Computed values

Task: estimate the r2SCAN+rVV10 on rev-vdW-DF2 geometries result for an ordered monolayer of the phosphonic acid C11H25O4P (R-PO(OH)2 → RPO3H* + ½ H2, R = 11-hydroxyundecyl) on (110) face of bare tantalum (5.21 molecules per square nanometre, with 2 in the computational cell) (remark: this kind of calculation missed its lab check; such changes were mostly too negative).
Answer: change in work function on coating -2.10 eV

Task: estimate the PBEsol ΔSCF on r2SCAN+rVV10 geometries result for a C atom (in C5H8O2; bonded to 3 H and C; one of 2 alike) of reacted acetylacetone (enol) (inserted into a surface Ge-Si bond) on Si0.5Ge0.5(100) with OH and H coadsorbed at the Si and Ge sites, respectively, of every dimer, on alternate sides of the row (0.82 nm⁻² coverage) (remark: not checked against measurements; one random arrangement of the alloy; other products may be lower).
Answer: core-level C 1s binding-energy shift (relative to C bonded to 3 H and C in gaseous Hacac, a mean over 2 such atoms) -2.19 eV

Q: What does r2SCAN+rVV10 give for W(110)-(2×1)-O (0.5 ML, threefold hollow sites) after adsorption of 10.6 F atoms/nm² (periodic surface cell, 1.13 nm² in area) (remark: a rebuilt layer, which a real surface needn't reach; from a provisional projection)?
A: The mean ICOHP of the intact back bonds to O before the modification (lifted surface W bonded to 5 F of the added atoms) is -4.43 eV and the mean ICOHP of the intact back bonds to O after the modification (lifted surface W bonded to 5 F of the added atoms) is -6.46 eV.

Task: estimate the r2SCAN ΔSCF on r2SCAN+rVV10 geometries result for an O atom (bonded to C; O-C 1.14 Å; one of 2 alike) of intact adsorbed dicobalt hexacarbonyl tert-butylacetylene on bare Ir(111) (coverage 0.63 per nm²) (remark: not checked against measurements; partly dissociated, with a bond stretched by over 18%; at best metastable, as a reacted form is lower).
Answer: initial-state part of the O 1s shift (relative to O bonded to C in gaseous CCTBA, after adding the adsorbate-free surface's work function) 0.33 eV

Task: estimate the r2SCAN + one-dimensional multiphonon theory with HSE06 coupling result for Sr_Zr in monoclinic ZrO2 (N↑ − N↓ equivalent to 1 μB at q = -1 and 0 μB at q = -2) (remark: one charge is never the lowest (negative U); the host also self-traps holes; from an extrapolated curve; near or past the s-wave limit, so it only shows fast capture; such values missed their lab check badly, and real capture can be far faster).
Answer: direct multiphonon capture cross-section at 300 K (hole capture at charge -2) 5.4e-15 cm²

Q: What does harmonic transition-state theory on r2SCAN+rVV10//rev-vdW-DF2 give for Mo(CH2CHCH2)4* → Mo(CH2CHCH2)3* + CH2CHCH2* on NH/Mo(110) (NH precoverage = 9.1 nm⁻²) (slab area 1.75 × 10⁻¹⁴ cm² per cell) (remark: the same calculation in rev-vdW-DF2 missed its lab check on clean surfaces' barriers; the layer has a lower arrangement that the search missed; any barrier to entering the layer is left out; may be too fast, as any rise to the separated fragments isn't counted)?
A: The log10 of the reaction probability per collision from the gas (300 °C, if the layer doesn't block it) is 0.0.

Q: What does HISS give for Sn_Al in sapphire (Al2O3) (N↑ − N↓ equivalent to 0 μB at q = +1 and 1 μB at q = 0) (remark: one charge is never the lowest (negative U))?
A: The mass-weighted displacement ΔQ between the charge states (+1/0) is 2.55 amu^½ Å and the largest displacement of an atom between the charge states (+1/0) is 0.19 Å.

Task: estimate the HSE06-D3(BJ)//r2SCAN+rVV10 with a ωB97M-V cluster correction result for the etch step (*O)3SiF + H2O(g) → (*O)2SiF(OH) + *OH (H2O breaking the Si-O back bond; once the site has reacted with 1 HF) on α-quartz SiO2(0001) (bare, siloxane-bridged surface, no silanols) (simulation box with 1.44 nm² in-plane area) (remark: r2SCAN+rVV10 missed its lab check on barriers).
Answer: activation barrier (from the adsorbed state) 1.42 eV, transition-state energy (relative to the separated reactants) 1.15 eV, reverse barrier 1.03 eV and overall barrier (largest rise from any state to a later one) 1.42 eV

Q: What does HSE06 ΔSCF on HSE06+D3(BJ) geometries give for an O atom (bonded to 3 Hf at 2.02 to 2.21 Å; 2.2 Å from the defect's centre; 4.1 Å into the amorphous HfO2 from the interface) at an O vacancy (charge +2; 3.1 Å into the amorphous HfO2 from the interface) in a stack of 1L MoS2 covered by amorphous HfO2 (remark: atoms' shifts narrowly missed their lab check; one small model of the interface)?
A: The core-level O 1s binding-energy shift (relative to the same atom without the defect) is 0.91 eV.

Q: What does r2SCAN molecular dynamics give for the recoil ejection of HfF from the surface of fluorinated m-HfO2(001) (7.6 bridging F nm⁻²), further modified with 0.9 nm⁻² of O each replaced by 2 F (one trajectory at a recoil energy of 27.05 eV, collective outward-normal kick to HfF including bridging ligands, 5 Hf-O, 1 Hf-F and 1 F-Hf surface bonds, Hf 2.23 Å below the highest atom, 1.06 nm² cell, 0 K, departing species defined as the kicked atoms and any ligands hanging on them, excluding any that split off)?
A: The greatest force pulling the departing fragment back is 8.08 eV/Å and the rise of the departing fragment at the greatest force is 0.60 Å.

Q: What does rev-vdW-DF2 give for SiH3SiH2 adsorbed on Si-terminated TaSi2(10-12) precovered with 17.7 Ta per nm² (slab area 1.53 × 10⁻¹⁴ cm² per cell) (remark: the surface itself rearranges; a bond is so stretched that an adsorbate may be little more than its pieces; the layer has a lower arrangement that the search missed)?
A: The shortest bond from adsorbate Si to surface Ta is 2.56 Å, the shortest bond from adsorbate H to surface Ta is 1.89 Å and the longest Si-H bond length within the adsorbate is 1.78 Å.

Task: estimate the LAK on r2SCAN geometries result for an O atom (bonded to 1 In and 2 Ga; 2.86 Å from the defect) at interstitial H (charge -1; as a hydroxyl; nearest metals In at 2.6 Å, In at 2.6 Å, Ga at 2.7 Å, Ga at 2.8 Å and Ga at 3.0 Å) in amorphous multicomponent oxide with In, Ga and Zn cations in a mole ratio of 1:2:1 (remark: such values missed their lab check; a learned potential made the glass; metals trap two of the electrons, and in HSE06 such forms are almost never as stable as charge +1; includes a lasting rearrangement of the glass).
Answer: quadrupole coupling C_Q of ¹⁷O 4.14 MHz

Q: What does r2SCAN on r2SCAN+rVV10 geometries give for the reaction As-Se + NH3 → As-NH2 + H-Se of one molecule with one As-Se bond in As2Se3 with an amorphous structure (one typical bond, r = 2.41 Å, θ(As–Se–As) = 94°, nearest neighbors of attacked As: 3 Se, of leaving Se: 2 As) (remark: the same calculation in r2SCAN+rVV10 missed its lab check on reaction energies; a learned potential made the glass)?
A: The reaction energy (from the free gas and the empty glass, negative if favourable) is 1.47 eV.

Task: estimate the ωB97M-V/SMD//B3LYP-D4 result for Si-O bond breaking by H2O, with assistance from NH3, in the water-solvated Si(OSiH3)3-OSiH3 cluster model of SiO2 (microsolvated by 3 extra waters, 1 mol/L etchant, associative route) (remark: this method missed its lab check).
Answer: Gibbs energy barrier at 25 °C (largest rise from the reactants or any minimum reached first) 69.4 kJ/mol, log10 of the Eyring rate per bond in s⁻¹ (25 °C, 1 mol/L of etchant) 0.6 and log10 of the second-order Eyring rate constant per bond in L mol⁻¹ s⁻¹ (25 °C, dilute limit) 0.6

Q: What does DD-r2SCAN give for a nearest-neighbor C_i–S_C pair in 4H-SiC (P6_3mc) (at a hexagonal (h) C lattice site, total spin moment 0 μB in the +2 charge state and 1 μB in the +1 charge state) (remark: it has rearranged away from the named sites; the pair isn't bound at some charges)?
A: The transition level above valence band (+2/+1) is 1.36 eV and the transition level below conduction band (+2/+1) is 2.14 eV.

Task: estimate the LDA on r2SCAN+rVV10 geometries result for a shorted capacitor of wurtzite Zn0.67Mg0.33O (0001) between Ta(110) electrodes (8 cation planes thick, ordered alloy with zigzag chains of the rarer cation, bcc Ta strained to fit the film, single domain) (remark: the same calculation in r2SCAN+rVV10 missed its lab check; an interface reacted; carriers spilled into the film in r2SCAN+rVV10, so barriers and fields reflect a pinned band edge, not the interface; includes any change in the interface's bonding).
Answer: change in the electron barrier on polarization switching (pointing away from the electrode minus toward it) -0.04 eV